Simulation summary

pristine (110) face of NiAl, ordered monolayer of the sulfonic acid C4H10O3S (R-SO3H → RSO3* + ½ H2, R = butyl), packing density 3.46 molecules/nm², 2 per supercell / r2SCAN+rVV10 on rev-vdW-DF2 geometries (remark: this kind of calculation missed its lab check; such changes were mostly too negative) / change in work function after coating (Δφ): -0.79 eV
pristine (111) facet of Al, ordered monolayer of the thiol C10H5F17S (R-SH → RS* + ½ H2, R = 1H,1H,2H,2H-perfluorodecyl), packing density 2.42 molecules/nm², 1 per supercell / BEEF-vdW on rev-vdW-DF2 geometries (remark: this kind of calculation missed its lab check; such changes were mostly too negative; a thicker slab binds a little more weakly) / change in work function after coating (Δφ): 0.20 eV
bare rutile TiO2(110), ordered monolayer of the carboxylic acid C8H8O2 (R-COOH → RCOO* + H*, R = benzyl, H* on a surface anion), 3.49 molecules per nm², 2 per cell / r2SCAN+rVV10 on rev-vdW-DF2 geometries (remark: this kind of calculation missed its lab check; sensitive to the slab's thickness; such changes were mostly too negative) / Φ_coated − Φ_uncoated (step in E_vac at zero band bending): -1.01 eV
unpassivated (110) face of rutile-structured SnO2, ordered monolayer of the alcohol C4H10O (R-OH → RO* + H*, R = butyl, H* on a surface anion), packing density 3.11 molecules/nm², 2 per supercell / r2SCAN+rVV10 on rev-vdW-DF2 geometries (remark: this kind of calculation missed its lab check; sensitive to the slab's thickness; such changes were mostly too negative) / Φ_coated − Φ_uncoated (step in E_vac at zero band bending): -1.31 eV
bare tetragonal SrTiO3(001), SrO-ended, ordered monolayer of the alcohol C8H18O (R-OH → RO* + H*, R = octyl, H* on a surface anion), packing density 4.95 molecules/nm², 3 per supercell / r2SCAN+rVV10 on rev-vdW-DF2 geometries (remark: this kind of calculation missed its lab check; such changes were mostly too negative) / Φ_coated − Φ_uncoated (step in E_vac at zero band bending): 2.08 eV
bare Ni(111), ordered monolayer of the thiol C12H26S (R-SH → RS* + ½ H2, R = dodecyl), 3.85 molecules per nm², 1 per cell / BEEF-vdW on rev-vdW-DF2 geometries (remark: this kind of calculation missed its lab check; such changes were mostly too negative) / change in work function after coating (Δφ): -1.76 eV
pristine (100) face of ZrN, ordered monolayer of the amine C6H7N (R-NH2 → RNH2*, R = phenyl), packing density 3.18 molecules/nm², 1 per supercell / rev-vdW-DF2 (remark: this kind of calculation missed its lab check; such changes were mostly too negative) / change in work function after coating (Δφ): -0.54 eV
SiO2(0001) (α-quartz, 9.7 geminal SiOH/nm²), ordered monolayer of the aminosilane C10H16F9NSi (O-H* + R-SiMe2(NMe2) → O-SiMe2R* + HNMe2, R = 1H,1H,2H,2H-perfluorohexyl), packing density 3.25 molecules/nm², 2 per supercell / BEEF-vdW on rev-vdW-DF2 geometries (remark: this kind of calculation missed its lab check; such changes were mostly too negative) / Φ_coated − Φ_uncoated (step in E_vac at zero band bending): 0.38 eV
bare Mo(110), ordered monolayer of the thiol C11H25NS (R-SH → RS* + ½ H2, R = 11-aminoundecyl), 4.77 molecules per nm², 1 per cell / optB88-vdW on rev-vdW-DF2 geometries (remark: this kind of calculation missed its lab check; such changes were mostly too negative; noisy by about 0.05 eV) / change in work function after coating (Δφ): -2.13 eV
pristine (110) face of RuAl, ordered monolayer of the phosphonic acid C6H7O3P (R-PO(OH)2 → RPO3* + H2, R = phenyl), packing density 3.19 molecules/nm², 2 per supercell / BEEF-vdW on rev-vdW-DF2 geometries (remark: this kind of calculation missed its lab check; r2SCAN+rVV10's magnetism here may be an artefact; such changes were mostly too negative; the molecules pull a cation off the surface, and may etch it) / change in work function after coating (Δφ): -1.45 eV
pristine (100) face of TiC, ordered monolayer of the phosphonic acid C12H27O3P (R-PO(OH)2 → RPO3H* + ½ H2, R = dodecyl), packing density 4.29 molecules/nm², 2 per supercell / BEEF-vdW on rev-vdW-DF2 geometries (remark: this kind of calculation missed its lab check; such changes were mostly too negative) / change in work function after coating (Δφ): -0.12 eV
pristine (110) face of RuO2, ordered monolayer of C6H6O (R-OH → RO* + H*, R = phenyl, H* on a surface anion), packing density 2.55 molecules/nm², 1 per supercell / optB88-vdW on rev-vdW-DF2 geometries (remark: this kind of calculation missed its lab check; r2SCAN+rVV10's magnetism here may be an artefact; such changes were mostly too negative; noisy by about 0.05 eV; without spin, though the layer may be magnetic) / change in work function after coating (Δφ): -0.79 eV
bare monoclinic HfO2(001), ordered monolayer of the carboxylic acid C7H5F9O2 (R-COOH → RCOO* + H*, R = 1H,1H,2H,2H-perfluorohexyl, H* on a surface anion), 1.9 molecules per nm², 1 per cell / BEEF-vdW on rev-vdW-DF2 geometries (remark: this kind of calculation missed its lab check; such changes were mostly too negative; the surface may rebuild to a lower form; includes a rearrangement of the surface) / Φ_coated − Φ_uncoated (step in E_vac at zero band bending): -0.19 eV
pristine (111) facet of Ir, ordered monolayer of the alcohol C4H10O (R-OH → RO* + ½ H2, R = butyl), packing density 4.49 molecules/nm², 2 per supercell / optB88-vdW on rev-vdW-DF2 geometries (remark: this kind of calculation missed its lab check; such changes were mostly too negative; noisy by about 0.05 eV) / change in work function after coating (Δφ): -1.20 eV
pristine (111) facet of Rh, ordered monolayer of the carboxylic acid C7HF5O2 (R-COOH → RCOO* + ½ H2, R = pentafluorophenyl), packing density 3.22 molecules/nm², 2 per supercell / r2SCAN+rVV10 on rev-vdW-DF2 geometries (remark: this kind of calculation missed its lab check; such changes were mostly too negative) / change in work function after coating (Δφ): 0.01 eV
pristine (0001) facet of Ti, ordered monolayer of the amine C4H11N (R-NH2 → RNH2*, R = butyl), packing density 4.49 molecules/nm², 1 per supercell / BEEF-vdW on rev-vdW-DF2 geometries (remark: this kind of calculation missed its lab check; r2SCAN+rVV10's magnetism here may be an artefact; such changes were mostly too negative; without spin, though the layer may be magnetic) / change in work function after coating (Δφ): -2.58 eV
bare wurtzite ZnO(10-10), ordered monolayer of the thiol C7H8S (R-SH → RS* + H*, R = benzyl, H* on a surface anion), packing density 2.39 molecules/nm², 2 per supercell / rev-vdW-DF2 (remark: this kind of calculation missed its lab check; such changes were mostly too negative) / Φ_coated − Φ_uncoated (step in E_vac at zero band bending): -1.03 eV
pristine (110) facet of W, ordered monolayer of the phosphonic acid C6H2F5O3P (R-PO(OH)2 → RPO3H* + ½ H2, R = pentafluorophenyl), packing density 2.83 molecules/nm², 1 per supercell / BEEF-vdW on rev-vdW-DF2 geometries (remark: this kind of calculation missed its lab check; such changes were mostly too negative) / change in work function after coating (Δφ): -0.97 eV
bare Pt(111), ordered monolayer of the alkyne C8H6 (R-C≡CH → RCC* + ½ H2, R = phenyl), 4.28 molecules per nm², 2 per cell / BEEF-vdW on rev-vdW-DF2 geometries (remark: this kind of calculation missed its lab check; such changes were mostly too negative) / change in work function after coating (Δφ): -2.41 eV
pristine (111) facet of Pd, ordered monolayer of the phosphonic acid C4H11O3P (R-PO(OH)2 → RPO3H* + ½ H2, R = butyl), packing density 3.81 molecules/nm², 1 per supercell / rev-vdW-DF2 (remark: this kind of calculation missed its lab check; r2SCAN+rVV10's magnetism here may be an artefact; such changes were mostly too negative) / change in work function after coating (Δφ): -1.21 eV
alpha-phase Al2O3 with a clean exposed (0001) plane, ordered monolayer of the carboxylic acid C8H8O2 (R-COOH → RCOO* + H*, R = benzyl, H* on a surface anion), packing density 3.41 molecules/nm², 2 per supercell / rev-vdW-DF2 (remark: this kind of calculation missed its lab check; such changes were mostly too negative) / Φ_coated − Φ_uncoated (step in E_vac at zero band bending): -1.20 eV
bare GaN(10-10), ordered monolayer of the phosphonic acid C7H9O3P (R-PO(OH)2 → RPO3H* + H*, R = benzyl, H* on a surface anion), 2.43 molecules per nm², 2 per cell / optB88-vdW on rev-vdW-DF2 geometries (remark: this kind of calculation missed its lab check; such changes were mostly too negative; protons moved, so the layer isn't quite the equation's product) / Φ_coated − Φ_uncoated (step in E_vac at zero band bending): 0.32 eV
pristine (100) face of TiN, ordered monolayer of the alcohol C18H38O (R-OH → RO* + ½ H2, R = octadecyl), packing density 4.48 molecules/nm², 2 per supercell / optB88-vdW on rev-vdW-DF2 geometries (remark: this kind of calculation missed its lab check; such changes were mostly too negative; noisy by about 0.05 eV) / change in work function after coating (Δφ): 0.12 eV
unpassivated (110) face of rutile-structured GeO2, ordered monolayer of C6H6O (R-OH → RO* + H*, R = phenyl, H* on a surface anion), packing density 4.2 molecules/nm², 3 per supercell / optB88-vdW on rev-vdW-DF2 geometries (remark: this kind of calculation missed its lab check; sensitive to the slab's thickness; such changes were mostly too negative; protons moved, so the layer isn't quite the equation's product) / Φ_coated − Φ_uncoated (step in E_vac at zero band bending): -1.60 eV
(0001) face of 4H-SiC fully covered with OH, one on each surface Si atom, ordered monolayer of the silanetriol C12H25F3O3Si (O-H* + R-Si(OH)3 → O-Si(OH)2R* + H2O, R = 12,12,12-trifluorododecyl), packing density 3.49 molecules/nm², 2 per supercell / rev-vdW-DF2 (remark: this kind of calculation missed its lab check; on the hexagonally stacked one of this polytype's two terraces; such changes were mostly too negative; the silanes aren't cross-linked; the uncoated slab has two close forms, which differ in work function) / Φ_coated − Φ_uncoated (step in E_vac at zero band bending): 2.11 eV
bare Cu(100), ordered monolayer of the alcohol C10H5F17O (R-OH → RO* + ½ H2, R = 1H,1H,2H,2H-perfluorodecyl), 2.63 molecules per nm², 1 per cell / rev-vdW-DF2 (remark: this kind of calculation missed its lab check; such changes were mostly too negative) / change in work function after coating (Δφ): -0.26 eV
bare AlN(10-10), ordered monolayer of the alcohol C8H18O (R-OH → RO* + H*, R = octyl, H* on a surface anion), 4.32 molecules per nm², 2 per cell / rev-vdW-DF2 (remark: this kind of calculation missed its lab check; such changes were mostly too negative) / Φ_coated − Φ_uncoated (step in E_vac at zero band bending): -0.19 eV
pristine (110) facet of Ta, ordered monolayer of the sulfonic acid C18H38O3S (R-SO3H → RSO3* + ½ H2, R = octadecyl), packing density 5.21 molecules/nm², 2 per supercell / optB88-vdW on rev-vdW-DF2 geometries (remark: this kind of calculation missed its lab check; such changes were mostly too negative; noisy by about 0.05 eV) / change in work function after coating (Δφ): -3.05 eV
pristine tetragonal W2N (001), isostructural with β-Mo2N, ordered monolayer of the phosphonic acid C12H27O3P (R-PO(OH)2 → RPO3H* + ½ H2, R = dodecyl), packing density 3.64 molecules/nm², 2 per supercell / BEEF-vdW on rev-vdW-DF2 geometries (remark: this kind of calculation missed its lab check; such changes were mostly too negative) / change in work function after coating (Δφ): -1.84 eV
unmodified ZrO2(001) in the monoclinic phase, ordered monolayer of the phosphonic acid C8H19O3P (R-PO(OH)2 → RPO3H* + H*, R = octyl, H* on a surface anion), packing density 2.48 molecules/nm², 2 per supercell / BEEF-vdW on rev-vdW-DF2 geometries (remark: this kind of calculation missed its lab check; such changes were mostly too negative; the surface may rebuild to a lower form; protons moved, so the layer isn't quite the equation's product; includes a rearrangement of the surface) / Φ_coated − Φ_uncoated (step in E_vac at zero band bending): -1.63 eV
pristine (111) facet of Ag, ordered monolayer of the phosphonic acid C6H7O3P (R-PO(OH)2 → RPO3* + H2, R = phenyl), packing density 3.97 molecules/nm², 2 per supercell / r2SCAN+rVV10 on rev-vdW-DF2 geometries (remark: this kind of calculation missed its lab check; such changes were mostly too negative) / change in work function after coating (Δφ): 0.46 eV
pristine (0001) facet of Co, ordered monolayer of the carboxylic acid C7HF5O2 (R-COOH → RCOO* + ½ H2, R = pentafluorophenyl), packing density 3.17 molecules/nm², 2 per supercell / optB88-vdW on rev-vdW-DF2 geometries (remark: this kind of calculation missed its lab check; such changes were mostly too negative; noisy by about 0.05 eV) / change in work function after coating (Δφ): 0.13 eV